First-principles data

Ta₅Ru (space group Cmmm), under +1.5% shear between [010] and [100] by PBEsol → mean density of states in a window of roughly ±0.2 eV centred on EF 0.748 states/eV per atom, energy difference ΔE with respect to the unstrained lattice 0.834 meV atom⁻¹, shearing stress (τ) 1.113 GPa
CrIr₄ (space group I4/m) by LDA → mean density of states in a window of roughly ±0.2 eV centred on EF 0.938 states/eV per atom
Fe₂AsTe (space group P6₃/mmc) by r2SCAN (remark: doubtful: it relaxed to a cell whose proportions differ from the given one's by over 8%) → mean density of states in a window of roughly ±0.2 eV centred on EF 1.042 states/eV per atom, spin polarisation near the Fermi level -60.54 %, maximum spin magnetic moment on a single atom 3.141 μ_B
Ti₂ZnN MAX phase, under +3.38% shear between [0001] and [11-20] by vdW-DF → mean density of states in a window of roughly ±0.2 eV centred on EF 0.595 states/eV per atom, energy difference ΔE with respect to the unstrained lattice 4.212 meV atom⁻¹, shearing stress (τ) 2.862 GPa
Bi₂AsS (space group R-3m) by HSE06 → mean density of states in a window of roughly ±0.2 eV centred on EF 0.426 states/eV per atom, average Fermi velocity 9.248 10⁵ m/s
Re₂MoTe₆ (space group P-6m2) by r2SCAN+rVV10 → mean density of states in a window of roughly ±0.2 eV centred on EF 0.597 states/eV per atom
Hf₅Se₄ (space group I4/m), using the Hf₅Te₄ cell parameters by r2SCAN → mean density of states in a window of roughly ±0.2 eV centred on EF 0.638 states/eV per atom
InB₃NP₃ (space group Pm), 9 GPa by GFN1-xTB (tight binding) → mean density of states in a window of roughly ±0.2 eV centred on EF 0.219 states/eV per atom